## H₂O₂ adsorbed on the Mo(110) surface precovered with 12.5 × 10^14 CO/cm², in-plane cell area 1.12 nm²
RPBE//rev-vdW-DF2 results
remark: the same calculation in rev-vdW-DF2 missed its lab check on clean surfaces
adsorption energy E_ads (negative = bound): 1.01 eV

## (CH₃)₂NNH₂ adsorbed on Ir(111) precovered with 1.9 hfac per nm², 1.61 nm² cell, hfac: hexafluoroacetylacetonate
RPBE//rev-vdW-DF2 results
remark: the same calculation in rev-vdW-DF2 missed its lab check on clean surfaces
adsorption energy E_ads (negative = bound): -0.21 eV

## Al(N(CH3)2)2(EtCp) adsorbed on Al/Ru-terminated RuAl(110)
RPBE//rev-vdW-DF2 results
remark: the same calculation in rev-vdW-DF2 missed its lab check; an adsorbate's ring lies on the surface, and has nearly left its metal
adsorption energy E_ads (negative = bound): -1.11 eV
formation energy w.r.t. Al(s) + CH₄(g) + NH₃(g) + H₂(g): 11.37 eV

## MoF₆(ads) on Si-terminated t-MoSi₂(112) (F precoverage = 14.5 nm⁻²), in-plane cell area 1.24 nm²
rev-vdW-DF2 results
remark: this method missed its lab check on clean surfaces; the surface itself rearranges; the layer rearranges into a lower form than its reference; it may split as it lands; the layer has a lower arrangement that the search missed; may include a further rebuilding of the surface
adsorption energy E_ads (negative = bound): -0.53 eV